Simulation summary

crystal & symmetry & system & theory & remark & formation enthalpy [eV/atom] & measured \\
\hline
TaNbC & #156 & - & SevenNet-0 (machine-learned potential) & - & -0.59 & - \\
Cd3Hg2SeS4 & Imm2 & - & r²SCAN & - & -0.54 & - \\
CaAg2S2 & #164 & - & HSE & - & -1.00 & - \\
Ga5AlP5Sb & #25 & - & PBEsol+D3 & - & -0.32 & - \\
Mg2MnCl6 & #12 & - & r²SCAN & doubtful: it includes the strain energy of another functional's geometry & -1.98 & - \\
NbW2S3Te3 & #8 & - & MACE-MPA-0 (machine-learned potential) & doubtful: it includes the strain energy of another functional's geometry & -0.49 & - \\
ScNi2Pt3 & Cmmm & - & SCAN & doubtful: it includes the strain energy of another functional's geometry & -0.63 & - \\
Au3InBi2 & Cmcm & - & optB88-vdW & doubtful: it includes the strain energy of another functional's geometry & -0.01 & - \\
TaNb2Mo5 & #139 & - & DFT-LDA & doubtful: it includes the strain energy of another functional's geometry & -0.11 & - \\
AgSnSb & Pbca & - & GGA-PBEsol & doubtful: the k-mesh, or the interpolation on it, may be too coarse & 0.04 & - \\
beta-NaBH4 & #137 & - & PET-OMat-S+D3(BJ) (machine-learned potential) & - & -0.38 & NaBH4 (Fm-3m): formation enthalpy -188.6 kJ/mol (298 K) \\
ordered Hf0.5Ti0.5PtSe4 & #5 & atomically thin sheet, 1 layer & r2SCAN+D3(BJ) & doubtful: it includes the strain energy of another functional's geometry & -0.78 & - \\
Li2Sc2Ti3RuO12 & #1 & - & SevenNet-l3i5 (machine-learned potential) & - & -2.70 & - \\
TaWMo4 & Cmmm & - & MS-PBEl & doubtful: it includes the strain energy of another functional's geometry & -0.10 & - \\
ordered In0.5Al0.5P0.5Sb0.5 & #156 & - & HSE & - & -0.29 & - \\
La2W2O9 & #2 & - & r2SCAN+D3(BJ)-ATM & - & -3.05 & formation enthalpy -3707 kJ/mol \\
Ta3W2Ru & P4/mmm & - & GGA-PBEsol & - & -0.22 & - \\
Ta6RhPt5 & #71 & - & optB86b-vdW & doubtful: it includes the strain energy of another functional's geometry & -0.63 & - \\
GaAl2N2P & #156 & - & OFR2 & doubtful: it includes the strain energy of another functional's geometry & -0.78 & - \\
AsSb3P2 & Cm & - & rev-vdW-DF2 & - & 0.09 & - \\
Sr2Pd6Ga & #12 & - & GGA-PBEsol & - & -0.56 & - \\
BaNiAuP & #129 & - & PET-OMat-S (machine-learned potential) & - & -0.71 & - \\
KBiSe2 & #160 & - & HSE & - & -0.83 & - \\
CoNi3 & #44 & - & r²SCAN & - & 0.02 & - \\
Ti3AuAl2 & #123 & - & MACE-MPA-0 (machine-learned potential) & - & -0.40 & - \\
Heusler ScPd2Sn & Fm-3m & - & GGA-PBEsol & - & -0.91 & - \\
TiAlCoCu2 & #63 & - & r²SCAN & - & -0.40 & - \\
ordered Mg0.2Zn0.8O & #160 & - & r²SCAN & - & -1.90 & - \\
ordered Cd0.25Hg0.25Zn0.5S0.75Se0.25 & #8 & - & r²SCAN & - & -0.72 & - \\
ordered Hf0.25Zr0.75O2 & #6 & - & GGA-PBEsol & - & -3.52 & - \\
W4Mo2C3 & #8 & - & GGA-PBEsol & - & -0.13 & - \\
Ta2Mo3S5Se5 & Cm & sheet, 1 layer & rev-vdW-DF2 & doubtful: it includes the strain energy of another functional's geometry & -0.85 & - \\